Relaxed structures from a DFT study of interstitial H in amorphous In-La oxide (In:La = 5:1)

They can include metastable forms and reference structures, such as a clean host or a free molecule. Learned potentials proposed many of the starting structures, and made any amorphous part.

A periodic cell (In50La10O90), relaxed in r2SCAN:
150
Lattice="12.7259 0 0 0 12.7259 0 0 0 12.7259" pbc="T T T"
O 6.246 1.678 0.113
In 2.291 7.284 0.105
O 0.363 2.689 0.235
In 7.764 10.852 0.171
O 8.099 4.006 0.396
In 1.912 4.116 0.458
La 8.336 6.265 0.619
O 3.776 3.024 0.76
In 5.918 3.753 0.78
In 0.757 0.635 0.851
O 3.78 10.119 0.859
La 4.069 12.38 0.983
O 11.23 4.767 1.094
O 9.706 11.675 1.105
O 5.976 5.923 1.173
O 1.224 11.284 1.209
O 1.13 5.963 1.286
O 6.335 11.786 1.331
La 5.334 8.506 1.699
O 8.078 9.363 1.694
In 10.34 9.666 1.74
In 11.963 6.66 1.759
O 10.052 7.548 1.822
O 8.908 1.675 1.874
O 2.949 7.832 2.055
In 6.866 0.897 2.179
In 12.185 3.164 2.241
O 12.675 8.71 2.308
In 1.994 9.654 2.253
O 2.251 0.779 2.376
O 12.014 0.991 2.414
O 1.507 3.652 2.575
O 6.574 3.133 2.768
In 10.026 0.097 2.851
In 3.349 2.536 2.909
O 4.173 4.513 3.028
O 8.197 5.514 3.012
O 4.933 0.871 3.054
In 8.749 3.434 3.085
In 6.041 5.428 3.396
La 2.609 5.992 3.622
O 5.621 9.985 3.572
In 7.753 10.332 3.567
O 10.028 10.614 3.606
O 10.772 3.692 3.685
O 4.992 7.183 3.811
O 7.854 12.448 3.772
O 11.465 6.64 3.854
O 2.648 10.634 3.903
In 9.299 7.021 3.971
La 0.883 12.653 4.144
In 12.294 8.547 4.368
O 7.869 8.458 4.581
O 0.006 10.554 4.836
La 4.655 11.844 4.78
O 10.511 0.423 4.889
O 8.066 2.471 4.916
In 5.849 2.615 4.91
O 3.719 2.454 4.998
O 1.049 4.898 5.132
In 11.67 5.052 5.17
O 6.374 4.647 5.334
O 1.361 7.896 5.254
In 5.417 8.58 5.294
In 10.78 11.07 5.645
In 8.243 0.498 5.81
O 0.701 1.814 5.757
O 10.713 8.817 5.777
O 9.278 6.13 5.87
O 6.021 0.766 6.039
In 1.94 9.917 5.952
O 2.435 12.034 5.957
O 6.038 10.451 6.147
In 2.244 3.432 6.213
O 3.416 5.439 6.247
In 11.338 1.651 6.509
O 11.008 3.731 6.556
O 3.7 8.953 6.58
O 8.925 11.381 6.584
La 8.582 4.07 6.7
In 1.534 6.372 6.792
La 8.436 8.332 6.916
O 12.134 12.383 6.926
O 12.106 6.29 6.958
O 5.966 7.329 7
In 5.35 5.244 7.097
In 1.521 0.548 7.304
O 9.272 1.653 7.35
O 5.727 3.157 7.528
In 11.749 8.305 7.551
In 4.787 1.302 7.743
O 2.856 2.065 7.723
O 0.717 9.666 7.728
O 1.315 4.532 7.951
In 4.232 7.761 8.246
In 5.729 10.801 8.162
O 10.534 9.909 8.349
O 4.092 12.111 8.319
In 11.916 4.511 8.391
O 7.224 5.033 8.511
O 7.495 9.704 8.537
O 11.859 2.215 8.615
O 2.239 7.192 8.739
In 12.116 11.403 8.734
In 8.892 11.29 8.767
O 7.04 12.339 8.911
O 9.884 4.265 9.072
O 4.426 5.743 9.203
O 8.975 7.654 9.208
O 1.159 12.661 9.249
In 9.819 1.999 9.384
O 12.23 7.511 9.389
O 5.098 9.162 9.528
In 6.324 3.451 9.556
In 1.22 8.767 9.716
O 10.388 12.524 9.703
In 2.224 5.071 9.762
O 5.086 1.683 9.891
In 8.646 5.751 9.867
In 3.046 12.197 10.141
O 7.878 2.26 10.3
In 7.306 8.711 10.346
O 12.409 10.195 10.32
O 12.684 4.515 10.404
La 0.366 1.878 10.573
O 2.313 3.172 10.642
O 2.468 10.262 10.734
In 6.574 0.413 10.778
La 10.737 8.439 10.775
O 8.899 10.178 11.043
O 7.087 6.691 11.112
In 5.024 6.092 11.266
O 4.887 11.887 11.296
O 10.477 2.443 11.45
O 5.435 4.056 11.388
In 3.95 2.348 11.505
O 9.941 6.116 11.548
In 4.421 9.776 11.49
In 11.156 4.415 11.778
O 2.799 5.519 11.787
In 10.389 11.838 11.783
O 8.351 0.035 11.867
O 2.584 0.66 11.899
O 0.857 8.344 11.867
O 12.385 12.582 11.96
O 4.215 7.772 12.118
O 6.419 9.393 12.134
In 0.544 10.473 12.174
In 8.575 2.109 12.425
O 11.235 9.899 12.627
